Computed values

Crystal & Symmetry & Theory & Remark & Result \\
\hline
WTiMnO$_{6}$ & No. 163 & r2SCAN+U and HSE06 & has imaginary modes & clamped-ion dielectric permittivity ε(∞) 5.17; refractive index 2.27; Δn 0.351; reflectance R (hν < E$_{g}$) 0.151; optical polarizability 14.2 Å³ per formula unit; maximum polar LO phonon wavenumber 767 cm⁻¹ \\
Ag$_{2}$BaO$_{2}$ & No. 141 & r²SCAN & - & clamped-ion dielectric permittivity ε(∞) 5.39; phonon contribution to the static permittivity 11.3; refractive index 2.32; Δn 0.005; reflectance R (hν < E$_{g}$) 0.158; optical polarizability 13.2 Å³ per formula unit \\
Ga$_{2}$Ba$_{3}$O$_{6}$ & No. 139 & r²SCAN & - & clamped-ion dielectric permittivity ε(∞) 4.22; phonon contribution to the static permittivity 14.1; refractive index 2.05; Δn 0.110; reflectance R (hν < E$_{g}$) 0.119; optical polarizability 21.0 Å³ per formula unit \\
C$_{18}$H$_{16}$N$_{14}$O$_{2}$Zn & No. 2 & r2SCAN and r2SCAN+rVV10 & - & clamped-ion dielectric permittivity ε(∞) 3.16; phonon contribution to the static permittivity 1.06; refractive index 1.78; Δn 0.528; reflectance R (hν < E$_{g}$) 0.078; optical polarizability 46.6 Å³ per formula unit \\